Simulation summary

compound	case	method	remark	result
MnP-structure PtSi(010) / 7-plane N-terminated rock-salt TiN(111) / MnP-structure PtSi(010)	bottom/middle/top, surface cell ratio 3:13:3, ε_max = 2.8%, in-plane rotation of close-packed rows between adjacent crystals 1° (lower interface), 1° (upper interface)	RPBE	the same calculation in r2SCAN missed its lab check; an idealized interface; a lower structure may exist	work of adhesion (between the lower PtSi and the TiN) 1.53 J/m²
NbSi2(0001) (C40) / TiN(111) (B1, N-terminated, 7 atomic planes) / NbSi2(0001) (C40) stack	bottom/middle/top, surface cell ratio 3:7:3, ε_max = 3.3%, in-plane rotation of close-packed rows between adjacent crystals 17° (lower interface), 17° (upper interface)	RPBE	the same calculation in r2SCAN missed its lab check; an idealized interface	work of adhesion (between the lower NbSi2 and the TiN) 2.06 J/m²